We ran r2SCAN on Sb substituting for Se in Na3NbS2Se2 (space group Fmm2) (1 in 8) and found that its net spin moment of the cell is 0.999 μB and its largest spin moment on one atom is 0.296 μB.

We ran r2SCAN on intermetallic Sc2ZrPd3 (space group #123) and found that its volume is 18.0 Å³ per atom.

When the (100) surface plane of manganese aluminum germanide MnAlGe (space group #62) (9.3 Å film) is calculated with vdW-DF-C09, the work function is 4.28 eV.

When the rubidium lithium silver bromide RbLiAg2Br4 (space group #23) is calculated with PBEsol, the theoretical widest gap near the Fermi level is 1.539 eV and the theoretical gap between filled and empty levels is 1.539 eV.

When the (001) surface plane of lithium tin fluoride Li2SnF6 (space group #136) (9.2 Å film) is calculated with HSE06, the theoretical smallest direct gap is 7.852 eV.

When a (11-20)-oriented film of potassium zinc phosphide KZnP (about 10 Å thick (on the ordered crystal's own axes)) is calculated with HISS, the ionization energy is 4.22 eV.

As measured, TmAl3 (Pm-3m) has a = 4.2 Å (Cu3Au type) and a density of 5.598 g/cm³ (X-ray density). We ran PBEsol on intermetallic TmAl3 (space group #221) and found that its lattice constant a is 4.181 Å, its density is 5.678 g/cm³, its mean distance to the nearest neighbour is 2.956 Å and its shortest distance between two atoms is 2.956 Å.

We ran r2SCAN+D3(BJ)-ATM on the (110) surface of Hf4PdCu (space group P4/mmm) (11.2 Å film) and found that its theoretical band gap is 0.00 eV.

When the (10-10) surface plane of beta-TeO3 (4.3 Å film) is calculated with r2SCAN+D4 (remark: doubtful: the cells may differ in a second way, such as a distortion that only some of them made, so their differences needn't come from the stated change), the electron affinity is 7.18 eV.

We ran HSE06 on tellurium at the phosphorus position (site 2 of 2) in Ga3PAs2 (space group #156) (25% Te) (remark: doubtful: the moment doesn't fit the electron count, so bands are partly filled on this k-mesh) and found that its theoretical widest gap near the Fermi level is 0.761 eV, its theoretical gap between filled and empty levels is 0.000 eV, its net spin moment of the cell is 0.556 μB and its largest spin moment on one atom is 0.110 μB.

When a neutral As-on-Ti antisite in a sheet of Ti2SiAsTe2 (24-atom cell, from the pure elements) is calculated with PBEsol, the formation energy is 3.49 eV.

When the (11-20) surface plane of rubidium magnesium iridium chloride RbMgIrCl6 (space group #149) (9.4 Å film) is calculated with HSE06, the ionization energy is 7.20 eV.

When the (110) surface plane of intermetallic Rh5CoAl4 (space group #123) (8.3 Å film) is calculated with N12, the density of states within about 0.2 eV of the Fermi level is 0.703 states/eV per atom, the spin polarisation near the Fermi level is -32.91 % and the largest spin moment on one atom is 1.885 μB.

We ran PET-MAD-S 1.6 (machine-learned potential) on the (001) surface plane of intermetallic CaAuAl2 (space group #63) (7.0 Å film) and found that its surface energy is 1.32 J/m².

When niobium at the titanium position in 1T-TiS2 (space group #164) (1 in 9) is calculated with rVV10, the density of states within about 0.4 eV of the Fermi level is 0.368 states/eV per atom.

When BaGe2As2 (space group P42mc) is calculated with HSE06, the theoretical widest gap near the Fermi level is 0.705 eV and the theoretical gap between filled and empty levels is 0.705 eV.

When a neutral V-on-Co antisite (next to 8 Si) in VCo3Si5 (space group I-4m2) (36-atom cell) is calculated with r2SCAN, the density of states within about 0.4 eV of the Fermi level is 0.374 states/eV per atom.

When a neutral Sc vacancy (site 1 of 4) in YSc4InN6 (space group P3m1) (36-atom cell, from the pure elements) is calculated with r2SCAN, the formation energy is 9.95 eV.

When Ge substituting for Ga in GaAl2BAs4 (space group R3m) (1 in 4) is calculated with PBEsol (remark: doubtful), the substitution energy is 1.18 eV.

We ran PBEsol on manganese at the cobalt position (site 3 of 3) in intermetallic Co5CuAl6 (space group #65) (5% Mn) (remark: doubtful) and found that its net spin moment of the cell is 1.007 μB.

When the (110) surface plane of intermetallic V8Al (space group #139) (18.9 Å film) is calculated with PBEsol, the density of states within about 0.2 eV of the Fermi level is 1.477 states/eV per atom.

When the tungsten titanium iridium oxide WTiIr2O8 (space group #35) is calculated with r2SCAN, the lattice constant a is 6.632 Å, the lattice constant b is 6.720 Å and the lattice constant c is 5.915 Å.

We ran GAM on the (001) surface of Ti5WRu6 (space group Immm) (19.4 Å film) and found that its work function is 4.25 eV.

We ran r2SCAN on the (100) surface of Bi2O2S (space group Pnnm) (5.7 Å film) and found that its surface energy is 0.58 J/m².

When intermetallic RhNi2Al4 (space group #12) is calculated with r2SCAN, the lattice constant a is 7.055 Å, the lattice constant b is 4.073 Å, the lattice constant c is 6.960 Å, the density is 5.790 g/cm³, the mean distance to the nearest neighbour is 2.437 Å and the mean distance from Rh to its 14 nearest neighbours is 2.665 Å.

We ran HSE06 on intermetallic Nb2CrMo3 (space group #166) and found that its volume is 16.1 Å³ per atom.

We ran r2SCAN on TlMnAsI6 (space group #149) and found that its theoretical widest gap near the Fermi level is 1.764 eV and its theoretical gap between filled and empty levels is 1.764 eV.

When the (100) surface plane of intermetallic FeIr2Ni (space group #119) (7.3 Å film) is calculated with PBEsol, the surface energy is 2.92 J/m².

When the (010) surface of LiC2HO2 (space group P-1) (14.1 Å film) is calculated with HSE06, the theoretical smallest direct gap is 4.799 eV.

We ran HSE06 on neutral antisite gold on the bismuth sublattice in gold silver bismuth selenide AuAgBiSe3 (space group #11) (24-atom cell, from the pure elements) (remark: doubtful: it includes the strain energy of another functional's geometry) and found that its formation energy is 1.53 eV.

We ran HSE06 on the (100) surface of SrIrSi (space group P4/nmm) (8.2 Å film) (remark: doubtful: it includes the strain energy of another functional's geometry) and found that its surface energy is 1.19 J/m².

When silver at the palladium position in L12 TiPd3 (1 in 24) is calculated with SevenNet-l3i5 (machine-learned potential), the substitution energy is 1.21 eV.